{"formula": "Pt2ZrSi", "sg": "Cmcm", "xc": "r²SCAN", "shear modulus [GPa]": 88.5, "Young's modulus [GPa]": 234, "Poisson ratio": 0.32, "density [g/cm³]": 13.1, "hydrostatic bulk modulus [GPa]": 215, "universal anisotropy index": 0.21}
{"formula": "Ba6Pd2PtAu", "sg": "R3", "xc": "r²SCAN", "shear modulus [GPa]": 9.8, "Young's modulus [GPa]": 25.8, "Poisson ratio": 0.31, "density [g/cm³]": 5.82, "hydrostatic bulk modulus [GPa]": 23.1, "universal anisotropy index": 0.19}
{"formula": "Ba2Sr6RhPd", "sg": "Fm-3m", "xc": "r²SCAN", "shear modulus [GPa]": 10.9, "Young's modulus [GPa]": 27.3, "Poisson ratio": 0.26, "density [g/cm³]": 3.68, "hydrostatic bulk modulus [GPa]": 18.7, "universal anisotropy index": 0.01}
{"formula": "Sc3Te4", "sg": "C2/m", "xc": "r2SCAN+rVV10", "shear modulus [GPa]": 30.1, "Young's modulus [GPa]": 75.2, "Poisson ratio": 0.25, "density [g/cm³]": 5.37, "hydrostatic bulk modulus [GPa]": 49.7, "universal anisotropy index": 0.27}
{"formula": "NbMo5", "sg": "Cmmm", "xc": "r²SCAN", "shear modulus [GPa]": 114, "Young's modulus [GPa]": 298, "Poisson ratio": 0.31, "density [g/cm³]": 9.92, "hydrostatic bulk modulus [GPa]": 256, "universal anisotropy index": 0.34}
{"formula": "C6H16N2O6P2Pb", "sg": "C2/c", "xc": "r2SCAN+rVV10", "shear modulus [GPa]": 9.7, "Young's modulus [GPa]": 25.6, "Poisson ratio": 0.33, "density [g/cm³]": 2.68, "hydrostatic bulk modulus [GPa]": 22.4, "universal anisotropy index": 2.1}
{"formula": "ScZr4N", "sg": "C2/c", "xc": "r²SCAN", "shear modulus [GPa]": 53.9, "Young's modulus [GPa]": 138, "Poisson ratio": 0.28, "density [g/cm³]": 5.77, "hydrostatic bulk modulus [GPa]": 103, "universal anisotropy index": 0.35}
{"formula": "Zr6CP2", "sg": "C2/m", "xc": "r²SCAN", "shear modulus [GPa]": 76.5, "Young's modulus [GPa]": 194, "Poisson ratio": 0.27, "density [g/cm³]": 6.30, "hydrostatic bulk modulus [GPa]": 139, "universal anisotropy index": 0.31}
{"formula": "ScMgRhPt", "sg": "F-43m", "xc": "r²SCAN", "shear modulus [GPa]": 31.9, "Young's modulus [GPa]": 89.0, "Poisson ratio": 0.40, "density [g/cm³]": 9.53, "hydrostatic bulk modulus [GPa]": 143, "universal anisotropy index": 7.9}
{"formula": "BaHfZn4", "sg": "P6/mmm", "xc": "r²SCAN", "shear modulus [GPa]": 33.0, "Young's modulus [GPa]": 84.2, "Poisson ratio": 0.28, "density [g/cm³]": 7.31, "hydrostatic bulk modulus [GPa]": 61.8, "universal anisotropy index": 1.5}
{"formula": "CsYCdSe3", "sg": "Cmcm", "observed": "density 5.114 g/cm³ (orthorhombic, 153 K, calculated from X-ray cell)", "xc": "r2SCAN+rVV10", "shear modulus [GPa]": 18.0, "Young's modulus [GPa]": 44.4, "Poisson ratio": 0.23, "density [g/cm³]": 5.09, "hydrostatic bulk modulus [GPa]": 25.7, "universal anisotropy index": 0.90}
{"formula": "huntite (CaMg3(CO3)4)", "observed": "density 2.88 g/cm³ (huntite, X-ray)", "xc": "r²SCAN", "shear modulus [GPa]": 47.2, "Young's modulus [GPa]": 124, "Poisson ratio": 0.31, "density [g/cm³]": 2.89, "hydrostatic bulk modulus [GPa]": 104, "universal anisotropy index": 1.7}
{"formula": "Ho5Au2Bi", "sg": "I4/mcm", "xc": "r²SCAN", "shear modulus [GPa]": 27.1, "Young's modulus [GPa]": 71.8, "Poisson ratio": 0.33, "density [g/cm³]": 11.3, "hydrostatic bulk modulus [GPa]": 68.6, "universal anisotropy index": 0.73}
{"formula": "SnTeSe4", "sg": "C2/m", "xc": "r2SCAN+rVV10", "shear modulus [GPa]": 16.9, "Young's modulus [GPa]": 42.9, "Poisson ratio": 0.27, "density [g/cm³]": 5.74, "hydrostatic bulk modulus [GPa]": 26.4, "universal anisotropy index": 2.5}
{"formula": "Ba3RhCu", "sg": "P21/m", "xc": "r²SCAN", "shear modulus [GPa]": 8.9, "Young's modulus [GPa]": 22.7, "Poisson ratio": 0.28, "density [g/cm³]": 5.20, "hydrostatic bulk modulus [GPa]": 16.2, "universal anisotropy index": 1.7}
{"formula": "kappa-phase Hf9Mo4B", "xc": "r²SCAN", "shear modulus [GPa]": 68.3, "Young's modulus [GPa]": 178, "Poisson ratio": 0.30, "density [g/cm³]": 12.4, "hydrostatic bulk modulus [GPa]": 150, "universal anisotropy index": 0.05}